Computed values

r2SCAN+rVV10 run on non-crystalline SiB₀.₁₂₄ (2.244 g/cm3) (remark: a learned potential made the glass) finished: cell pressure = -2.0 GPa
r2SCAN+rVV10 run on amorphous Si37B35H28 at 2.081 g/cm³ (remark: a learned potential made the glass) finished: cell pressure = 3.2 GPa
r2SCAN+rVV10 run on amorphous C83N9Si8 at 2.609 g/cm³ (remark: a learned potential made the glass) finished: cell pressure = 2.9 GPa
r2SCAN+rVV10 run on non-crystalline B₀.₅₂₉N₀.₄₇₁:H (15 at.% H, 2.411 g/cm3) (remark: a learned potential made the glass) finished: cell pressure = 3.3 GPa
r2SCAN+rVV10 run on non-crystalline SiN₁.₂₂₂ (2.8 g/cm3) (remark: a learned potential made the glass) finished: cell pressure = -9.3 GPa
r2SCAN+rVV10 run on non-crystalline SiC₀.₁₆₇N₀.₁₁₅ (2.483 g/cm3) (remark: a learned potential made the glass) finished: cell pressure = -2.4 GPa
r2SCAN+rVV10 run on non-crystalline SiN₀.₃₅₁ (2.586 g/cm3) (remark: a learned potential made the glass) finished: cell pressure = 0.6 GPa
r2SCAN+rVV10 run on non-crystalline Si₀.₂₈₆B₀.₄₁₄N₀.₃:H (30 at.% H, 1.978 g/cm3) (remark: a learned potential made the glass) finished: cell pressure = 1.3 GPa
r2SCAN+rVV10 run on non-crystalline C:H (11 at.% H, 3.221 g/cm3) (remark: a learned potential made the glass; the glass is under strong stress) finished: cell pressure = 22.0 GPa
r2SCAN+rVV10 run on amorphous C56B44 at 2.977 g/cm³ (remark: a learned potential made the glass; the glass is under strong stress) finished: cell pressure = 21.7 GPa
r2SCAN+rVV10 run on non-crystalline B₀.₀₈₆C₀.₉₁₄:H (19 at.% H, 2.886 g/cm3) (remark: a learned potential made the glass; the glass is under strong stress) finished: cell pressure = 22.1 GPa
r2SCAN+rVV10 run on non-crystalline C:H (6 at.% H, 3.468 g/cm3) (remark: a learned potential made the glass; the glass is under strong stress) finished: cell pressure = 35.5 GPa
r2SCAN+rVV10 run on non-crystalline silicon-nitrogen-oxygen-hydrogen (64 at.% Si, 21 at.% N, 7 at.% O and 8 at.% H, 2.140 g/cm3) (remark: a learned potential made the glass) finished: cell pressure = -3.0 GPa
r2SCAN+rVV10 run on non-crystalline boron-carbon-nitrogen (57 at.% B, 25 at.% C and 18 at.% N, 1.877 g/cm3) (remark: a learned potential made the glass) finished: cell pressure = -2.3 GPa
r2SCAN+rVV10 run on non-crystalline Si₀.₄₁₉N₀.₅₈₁:H (26 at.% H, 2.112 g/cm3) (remark: a learned potential made the glass) finished: cell pressure = -1.3 GPa
r2SCAN+rVV10 run on non-crystalline boron-carbon-nitrogen (47 at.% B, 7 at.% C and 46 at.% N, 3.114 g/cm3) (remark: a learned potential made the glass; the glass is under strong stress) finished: cell pressure = 11.8 GPa